First-principles data

Crystal	System	Theory	Remark	Result
dissociation step *N2 → 2 *N on the (110) facet of NiAl terminated by both Al and Ni	-	harmonic transition-state theory on rev-vdW-DF2	this method missed its lab check on barriers	log₁₀ of the forward rate constant kf (s⁻¹) at 200 °C -7.8; log₁₀ of the forward rate constant kf (s⁻¹) at 300 °C -4.4; log₁₀ of the forward rate constant kf (s⁻¹) at 400 °C -2.0; 300 °C reverse rate constant per site at unit coverages, log10(k/s⁻¹) -9.4; log10 of the fraction of gas-phase collisions with the surface that lead to reaction at 300 °C -18.7
the reaction cyclo[CCH2CH2CH(O)CHCH2CH2CH]* → cyclo[CCH(O)CH2CH2CCHCH2CH2]* + H* on Rh(111)	-	harmonic transition-state theory on RPBE//rev-vdW-DF2	-	log₁₀ of the forward rate constant kf (s⁻¹) at 200 °C 11.2; log₁₀ of the forward rate constant kf (s⁻¹) at 300 °C 11.5; log₁₀ of the forward rate constant kf (s⁻¹) at 400 °C 11.8; 300 °C reverse rate constant per site at unit coverages, log10(k/s⁻¹) 8.0
H-elimination step cyclo[CH2CH2CH2CH2CH2]* → cyclo[CH2CH2CH2CH2CH]* + H* on an Ru(0001) slab	-	harmonic transition-state theory on optB88-vdW//rev-vdW-DF2	the same calculation in rev-vdW-DF2 missed its lab check on barriers	log₁₀ of the forward rate constant kf (s⁻¹) at 200 °C 5.7; log₁₀ of the forward rate constant kf (s⁻¹) at 300 °C 6.9; log₁₀ of the forward rate constant kf (s⁻¹) at 400 °C 7.7; 300 °C reverse rate constant per site at unit coverages, log10(k/s⁻¹) 7.0; log10 of the fraction of gas-phase collisions with the surface that lead to reaction at 300 °C -3.2
Mo(c-CCHCHCHCH)(CH2CHCH2)(CO)2* → Mo(CH2CHCH2)(CO)2* + c-CCHCHCHCH* on Mo(321)	-	harmonic transition-state theory on rev-vdW-DF2	this method missed its lab check on barriers; the saddle has no imaginary mode on a rigid slab	log₁₀ of the forward rate constant kf (s⁻¹) at 200 °C 4.8; log₁₀ of the forward rate constant kf (s⁻¹) at 300 °C 6.3; log₁₀ of the forward rate constant kf (s⁻¹) at 400 °C 7.3; 300 °C reverse rate constant per site at unit coverages, log10(k/s⁻¹) -0.2
the reaction AlH2(Me-amd)* → AlH2* + Me-amd* on Al-terminated θ-CuAl2(001)	Me-amd: N,N'-dimethylacetamidinate	harmonic transition-state theory on r²SCAN+rVV10//rev-vdW-DF2	the same calculation in rev-vdW-DF2 missed its lab check on barriers; DFT didn't follow the whole path	log₁₀ of the forward rate constant kf (s⁻¹) at 200 °C 3.3; log₁₀ of the forward rate constant kf (s⁻¹) at 300 °C 5.3; log₁₀ of the forward rate constant kf (s⁻¹) at 400 °C 6.7; 300 °C reverse rate constant per site at unit coverages, log10(k/s⁻¹) 7.3; log10 of the fraction of gas-phase collisions with the surface that lead to reaction at 300 °C 0.0
dissociation of adsorbed CHCHC into CHCC* and H* on Al-terminated Al3Ti(110)	-	harmonic transition-state theory on RPBE//rev-vdW-DF2	the surface itself rearranges; the saddle is mainly another motion than the bond's breaking	log₁₀ of the forward rate constant kf (s⁻¹) at 200 °C 0.7; log₁₀ of the forward rate constant kf (s⁻¹) at 300 °C 2.9; log₁₀ of the forward rate constant kf (s⁻¹) at 400 °C 4.4; 300 °C reverse rate constant per site at unit coverages, log10(k/s⁻¹) 3.9
the reaction MoOI4* → MoI4* + O* on Si-terminated Mo3Si(110)	-	harmonic transition-state theory on optB88-vdW//rev-vdW-DF2	the same calculation in rev-vdW-DF2 missed its lab check on barriers	log₁₀ of the forward rate constant kf (s⁻¹) at 200 °C 8.2; log₁₀ of the forward rate constant kf (s⁻¹) at 300 °C 9.0; log₁₀ of the forward rate constant kf (s⁻¹) at 400 °C 9.6; 300 °C reverse rate constant per site at unit coverages, log10(k/s⁻¹) 5.5; log10 of the fraction of gas-phase collisions with the surface that lead to reaction at 300 °C 0.0
dissociation of adsorbed HCO into CO* and H* on Al-terminated RuAl(100)	-	harmonic transition-state theory on rev-vdW-DF2	this method missed its lab check on barriers	log₁₀ of the forward rate constant kf (s⁻¹) at 200 °C 7.7; log₁₀ of the forward rate constant kf (s⁻¹) at 300 °C 8.9; log₁₀ of the forward rate constant kf (s⁻¹) at 400 °C 9.8; 300 °C reverse rate constant per site at unit coverages, log10(k/s⁻¹) 10.7
surface reaction CHC(C)NCHC_ads → CCHNCC_ads + CH_ads over Ni(111)	-	harmonic transition-state theory on optB88-vdW//rev-vdW-DF2	the same calculation in rev-vdW-DF2 missed its lab check on barriers	log₁₀ of the forward rate constant kf (s⁻¹) at 200 °C 6.3; log₁₀ of the forward rate constant kf (s⁻¹) at 300 °C 7.5; log₁₀ of the forward rate constant kf (s⁻¹) at 400 °C 8.4; 300 °C reverse rate constant per site at unit coverages, log10(k/s⁻¹) 4.7
reaction CH3CH2CH* → CH3CH2C* + H* on Si-terminated ZrSi2(021) (axes c < a < b)	-	harmonic transition-state theory on RPBE//rev-vdW-DF2	-	log₁₀ of the forward rate constant kf (s⁻¹) at 200 °C 4.9; log₁₀ of the forward rate constant kf (s⁻¹) at 300 °C 6.3; log₁₀ of the forward rate constant kf (s⁻¹) at 400 °C 7.3; 300 °C reverse rate constant per site at unit coverages, log10(k/s⁻¹) 4.0
the reaction CCCC* → 2 C2* on Al-terminated γ-TiAl(110)	-	harmonic transition-state theory on RPBE//rev-vdW-DF2	-	log₁₀ of the forward rate constant kf (s⁻¹) at 200 °C 4.3; log₁₀ of the forward rate constant kf (s⁻¹) at 300 °C 5.9; log₁₀ of the forward rate constant kf (s⁻¹) at 400 °C 7.1; 300 °C reverse rate constant per site at unit coverages, log10(k/s⁻¹) 6.9
CH3* + SiH2* formation from SiH2CH3* on the (210) plane of TiSi with a terminating Si layer (unit cell edges b < c < a)	-	harmonic transition-state theory on optB88-vdW//rev-vdW-DF2	the same calculation in rev-vdW-DF2 missed its lab check on barriers	log₁₀ of the forward rate constant kf (s⁻¹) at 200 °C 0.1; log₁₀ of the forward rate constant kf (s⁻¹) at 300 °C 2.4; log₁₀ of the forward rate constant kf (s⁻¹) at 400 °C 4.0; 300 °C reverse rate constant per site at unit coverages, log10(k/s⁻¹) 8.1
the reaction SiF4* → SiF3* + F* on Si-terminated tetragonal WSi2(112)	-	harmonic transition-state theory on RPBE//rev-vdW-DF2	DFT didn't follow the whole path	log₁₀ of the forward rate constant kf (s⁻¹) at 200 °C -2.4; log₁₀ of the forward rate constant kf (s⁻¹) at 300 °C 0.0; log₁₀ of the forward rate constant kf (s⁻¹) at 400 °C 1.7; 300 °C reverse rate constant per site at unit coverages, log10(k/s⁻¹) -8.4; log10 of the fraction of gas-phase collisions with the surface that lead to reaction at 300 °C -15.8
CH2OH* → CHOH* + H* on the Si-terminated C54-TiSi2(111) surface	-	harmonic transition-state theory on rev-vdW-DF2	this method missed its lab check on barriers	log₁₀ of the forward rate constant kf (s⁻¹) at 200 °C 5.3; log₁₀ of the forward rate constant kf (s⁻¹) at 300 °C 6.7; log₁₀ of the forward rate constant kf (s⁻¹) at 400 °C 7.6; 300 °C reverse rate constant per site at unit coverages, log10(k/s⁻¹) 9.9
CCCH2CH(O)O + O → CCCHCH(O)O + OH reaction with all species adsorbed on W(110)	-	harmonic transition-state theory on optB88-vdW//rev-vdW-DF2	the same calculation in rev-vdW-DF2 missed its lab check on barriers	log10 of the forward rate coefficient in s⁻¹ per surface site at 200 °C, for unit coverages of the reactants -9.4; log10 of the forward rate coefficient in s⁻¹ per surface site at 300 °C, for unit coverages of the reactants -5.5; log10 of the forward rate coefficient in s⁻¹ per surface site at 400 °C, for unit coverages of the reactants -2.7; 300 °C reverse rate constant per site at unit coverages, log10(k/s⁻¹) 7.3
dissociation of adsorbed SiH2Cl2 into SiHCl2* and H* on Si-terminated Mo5Si3(110)	-	harmonic transition-state theory on r²SCAN+rVV10//rev-vdW-DF2	the same calculation in rev-vdW-DF2 missed its lab check on barriers; the barrier may be too low, as DFT didn't follow the whole path; it probably has a faster way to split	log₁₀ of the forward rate constant kf (s⁻¹) at 200 °C 12.4; log₁₀ of the forward rate constant kf (s⁻¹) at 300 °C 12.4; log₁₀ of the forward rate constant kf (s⁻¹) at 400 °C 12.4; 300 °C reverse rate constant per site at unit coverages, log10(k/s⁻¹) 6.0; log10 of the fraction of gas-phase collisions with the surface that lead to reaction at 300 °C 0.0